First-principles data

Formula; Symmetry; System; Method; Remark; N↑ − N↓ in the atom's Voronoi cell [electrons]
4H-SiC; P6_3mc; complex of a C interstitial and vanadium substituting for Si, 4H polytype, charge +1, spin 1, on the quasi-cubic site of Si, about C3v symmetry, nucleus: C with 1 C at 1.32 Å and 1 V at 1.75 Å, part of the defect, 1.75 Å from the atom with the most spin; r2SCAN on HSE06 geometries; the ground state is unsure; 0.435